DFT results

Within LC-ωPBE-D3(BJ)/SMD//B3LYP-D4, the reaction of the HF<sub>2</sub>⁻ anion with Sn(OH)F<sub>2</sub>–OSn(OH)<sub>3</sub> (model compound for SnO<sub>2</sub>) that cleaves the Sn–O linkage in water (3 additional explicit H₂O, etchant at 1 mol L⁻¹, path starting with binding of the new group at the metal center) (remark: this method missed its lab check; includes the metal's uptake of water; the metal may hold too few waters; forms with a further bridge, which can be much lower, were left out) is found to have a relative free energy of the product complex (PC) at 25 °C, with the sum of the isolated reactants set to zero of -176.7 kJ mol⁻¹.